{"formula": "bare Cu(111) as against amorphous SiO2 with 4.1 × 10¹⁴ OH/cm²", "case": "initial uptake of trichloro(cyclopentadienyl)hafnium after the inhibitor acetylacetone (enol) (100 Pa; a layer with a one-molecule gap in each cell wherever it stays), precursor gas at 10 Pa", "xc": "transition-state theory on rev-vdW-DF2//r2SCAN+rVV10 (no better than guessing on published processes)", "remark": "this method missed its lab check on sticking probabilities; first steps on ideal surfaces, not a film's selectivity; one patch of a glass that a learned potential made; the limits are for a further step that takes 1 s or no time; the slab has a lower form; this approach missed its lab check on selectivity; uptake on Cu(111) is rough; uptake on SiO2 may be too low", "lower bound on the orders of magnitude by which uptake is faster on Cu(111) than on SiO2 at 150 °C": -7.4, "lower bound on the orders of magnitude by which uptake is faster on Cu(111) than on SiO2 at 250 °C": -8.1, "lower bound on the orders of magnitude by which uptake is faster on Cu(111) than on SiO2 at 350 °C": -8.6, "upper bound of log_10(r_Cu(111)/r_SiO2), r = uptake rate, at 150 °C": 2.1, "upper bound of log_10(r_Cu(111)/r_SiO2), r = uptake rate, at 250 °C": 2.4, "upper bound of log_10(r_Cu(111)/r_SiO2), r = uptake rate, at 350 °C": 2.3}